Simulation summary

dhcp Pd, neutral vacancy (site 2 of 2), 36-atom supercell by r2SCAN => average outward displacement of the defect's nearest neighbors -0.051 angstrom, maximum change in position of a host atom 0.054 angstrom
KH<sub>3</sub>F<sub>4</sub> [R-3c], neutral vacant F site (next to 3 H), 32-atom supercell by PBE => average outward displacement of the defect's nearest neighbors -0.266 angstrom, maximum change in position of a host atom 0.266 angstrom
Ta2NbC3 [P-3m1], neutral Nb vacancy, 24-atom cell by PBEsol => average outward displacement of the defect's nearest neighbors 0.026 angstrom, maximum change in position of a host atom 0.102 angstrom
LuCoMnSi<sub>2</sub> [I-4m2], neutral Co on the Lu site, 25-atom supercell by PBE (remark: doubtful) => average outward displacement of the defect's nearest neighbors -0.010 angstrom, maximum change in position of a host atom 0.075 angstrom
Li3Pb [Fm-3m], neutral Pb vacancy, 32-atom cell by PBEsol => average outward displacement of the defect's nearest neighbors 0.029 angstrom, maximum change in position of a host atom 0.208 angstrom
ZrTiN2 [P4/mmm], neutral N vacancy (next to 4 Ti and 2 Zr), 32-atom cell by PBE => average outward displacement of the defect's nearest neighbors 0.122 angstrom, maximum change in position of a host atom 0.156 angstrom
HfZrTiN<sub>3</sub> [P3m1], neutral Zr on the Ti site, 24-atom supercell by PBEsol => average outward displacement of the defect's nearest neighbors 0.055 angstrom, maximum change in position of a host atom 0.060 angstrom
Sc<sub>4</sub>AlInN<sub>6</sub> [C2/m], neutral vacant Sc site (site 2 of 2), 48-atom supercell by r2SCAN => average outward displacement of the defect's nearest neighbors 0.154 angstrom, maximum change in position of a host atom 0.199 angstrom
CdAl<sub>4</sub> [R-3m], neutral vacant Cd site, 35-atom supercell by PBEsol => average outward displacement of the defect's nearest neighbors -0.072 angstrom, maximum change in position of a host atom 0.086 angstrom
TaSiC<sub>2</sub> [P3m1], neutral vacant C site (site 2 of 6), 36-atom supercell by PBEsol => average outward displacement of the defect's nearest neighbors -0.196 angstrom, maximum change in position of a host atom 0.248 angstrom
BaSrCd<sub>4</sub>P<sub>4</sub> [C2/m], neutral vacant Cd site (site 1 of 2), 30-atom supercell by r2SCAN => average outward displacement of the defect's nearest neighbors 0.084 angstrom, maximum change in position of a host atom 0.249 angstrom
ordered Si<sub>0.5</sub>Ge<sub>0.5</sub> [P1], neutral vacant Si site (site 4 of 4), 32-atom supercell by PBEsol => average outward displacement of the defect's nearest neighbors -0.538 angstrom, maximum change in position of a host atom 1.990 angstrom